Calculated properties

[GGA-PBEsol] CrO6W (P4/mmm), at 3 gigapascals: unit-cell edge length a = 3.710 angstrom, c = 7.339 angstrom, density = 5.454 g/cm^3, average nearest-neighbor distance ⟨d_NN⟩ = 1.826 angstrom, minimum distance from W to its nearest neighbors = 1.855 angstrom, longest W–X distance (X = first-shell neighbor) = 1.893 angstrom
[GGA-PBE] cubic cesium tin triiodide: incompressibility = 15 GPa
[GGA-PBEsol] RhRu11 (Amm2), -1.2% (010) biaxial strain: cell volume per atom = 13.1 Å³/atom
[GGA-PBE] ordered Hf0.5Zr0.5W2 (F-43m): cell volume per atom = 18.6 Å³/atom